Crystal, Space group, Case, Method, Remark, Result, measured
rhombohedral Lu6MoO12, -, "partner: sapphire(0001), face: (0 0 1)", "a learned potential, on a structure that it relaxed and DFT didn't", -, "work of adhesion to sapphire(0001) by a learned potential, on a structure that it relaxed and DFT didn't 1.33 J/m²; wetting ratio with sapphire(0001) by a learned potential, on a structure that it relaxed and DFT didn't 0.67; energy of the interface with sapphire(0001) by a learned potential, on a structure that it relaxed and DFT didn't 1.63 J/m²", -
Ni5Si3, Amm2, "(120) surface, no spin", r2SCAN meta-GGA, -, surface energy 1.49 J/m², -
MgHf2N3, Cmmm, -, "r2SCAN, for the best-conducting or the mean polarisation", -, energy of the lowest plasmon for the best-conducting or the mean polarisation 2.30 eV, -
La2BiTh2O3NTe, Pmm2, temperature: 300, "Boltzmann equation in PET-MAD, on a structure that the potential relaxed and DFT didn't", -, share of the lattice thermal conductivity that is tunnelling between modes at 300 K by the Boltzmann equation in a learned potential 2.00 %; share of the heat-carrying phonons' scattering that is by four-phonon collisions at 300 K by the Boltzmann equation in a learned potential 11.0 %; free path beyond which half of the heat is carried at 300 K by the Boltzmann equation in a learned potential 26.8 nm; lattice thermal conductivity along a at 300 K by the Boltzmann equation in a learned potential 9.93 W/(m K); lattice thermal conductivity along b at 300 K by the Boltzmann equation in a learned potential 9.93 W/(m K); lattice thermal conductivity along c at 300 K by the Boltzmann equation in a learned potential 1.59 W/(m K), -
rock salt HfN, Fm-3m, -, "phonons alone in r2SCAN, at 300 K", -, mean free path of electrons at 300 K in r2SCAN 4.4 nm, -
Mg3Cd5Se16, P-1, temperature: 300, "Boltzmann equation in PET-MAD, on a structure that the potential relaxed and DFT didn't", -, "mean lattice thermal conductivity at 300 K by the Boltzmann equation in a learned potential 1.46 W/(m K); mean lattice thermal conductivity with one isotope of each element at 300 K by the Boltzmann equation in a learned potential 1.47 W/(m K); mean width of the phonons, as a share of their frequency, at 300 K by the Boltzmann equation in a learned potential 3.02 %; share of the lattice thermal conductivity that is tunnelling between modes at 300 K by the Boltzmann equation in a learned potential 16.15 %; share of the heat-carrying phonons' scattering that is by four-phonon collisions at 300 K by the Boltzmann equation in a learned potential 8.0 %; free path beyond which half of the heat is carried at 300 K by the Boltzmann equation in a learned potential 33.5 nm", -
Ra2LuTaO6, R-3m, -, PBE0, -, "electronic permittivity 4.15; lowest optical vibration at Γ 65 cm⁻¹; highest vibration at Γ, with the longitudinal shift 816 cm⁻¹", -
AlN, -, temperature: 300, Boltzmann equation in r2SCAN, -, "mean lattice thermal conductivity in r2SCAN at 300 K 337.0 W/(m K); lattice thermal conductivity in its worst direction at 300 K by the Boltzmann equation in r2SCAN 311.84 W/(m K); ratio of the best direction's lattice thermal conductivity to the worst's at 300 K by the Boltzmann equation in r2SCAN 1.12; mean width of the phonons, as a share of their frequency, at 300 K by the Boltzmann equation in r2SCAN 0.19 %; share of the lattice thermal conductivity that is tunnelling between modes at 300 K by the Boltzmann equation in r2SCAN 0.03 %", thermal conductivity 180 W/(m K) (substrate ceramic)
MgNi4As2, P42/mnm, -, r2SCAN meta-GGA, -, plasma energy in r2SCAN 3.61 eV; resistivity at 300 K of a square wire 8 nm wide in r2SCAN 32.7 μΩ cm; phonon-limited resistivity at 77 K by Ziman's formula in r2SCAN 4.94 μΩ cm; Drude lifetime of the electrons at 300 K in r2SCAN 12.2 fs; rise of the phonon-limited resistivity with temperature at 300 K 0.361 % per K; ratio of the highest to the lowest resistivity by direction in r2SCAN 1.67, -
SrSmNiO4, I4mm, -, r2SCAN meta-GGA, 4f moments left out; the magnetic order is undecided, largest atomic moment 0.98 μB; magnetisation 0.00 T; size of the spin polarisation at Fermi level 0.00 %; lead of parallel spins over the best other order -3.8 meV per magnetic atom, -
Be3In2Te4, I-4m2, -, r2SCAN meta-GGA, -, shear modulus 23 GPa; Young's modulus 58 GPa, -
Ni7O10, P2/m, temperature: 300, "Boltzmann equation in PET-OMat, on a structure that the potential relaxed and DFT didn't", -, "mean lattice thermal conductivity at 300 K by the Boltzmann equation in a learned potential 13.52 W/(m K); lattice thermal conductivity in its best direction at 300 K by the Boltzmann equation in a learned potential 25.56 W/(m K); lattice thermal conductivity in its worst direction at 300 K by the Boltzmann equation in a learned potential 6.18 W/(m K); ratio of the best direction's lattice thermal conductivity to the worst's at 300 K by the Boltzmann equation in a learned potential 4.14; mean lattice thermal conductivity with one isotope of each element at 300 K by the Boltzmann equation in a learned potential 14.07 W/(m K); mean width of the phonons, as a share of their frequency, at 300 K by the Boltzmann equation in a learned potential 1.20 %", -
Sc6WO12(0001) surface, R-3, -, r2SCAN meta-GGA, -, surface energy 0.89 J/m², -
CaPo(10-10) surface, P63/mmc, -, r2SCAN+rVV10, -, ionization potential 5.10 eV, -
LiHf3N4, Pm-3m, -, r2SCAN meta-GGA, -, density 11.30 g/cm³; energy above competing phases 43 meV/atom; states at Fermi level 0.11 per eV per atom, -
YMg5Al9C10, Cm, -, r2SCANh, -, energy of formation -0.20 eV per atom, -